{"formula": "intermetallic Mn2Fe2CoNi3", "sg": "#99", "case": "at 5 gigapascals", "xc": "WC", "remark": "doubtful", "total magnetic moment per atom [μB per atom]": 0.93}
{"formula": "Pb3Bi2", "sg": "P-3m1", "xc": "PBEsol", "lowest q = 0 optical phonon frequency ν_opt (minus sign if imaginary) [cm-1]": 35.54}
{"formula": "lithium tantalum cobalt oxide Li4TaCo3O8", "sg": "#166", "xc": "r2SCAN", "total magnetic moment per atom [μB per atom]": 0.62}
{"formula": "In3AlSb2As2", "sg": "#5", "xc": "PBEsol0", "calculated minimum direct energy gap [eV]": 1.144}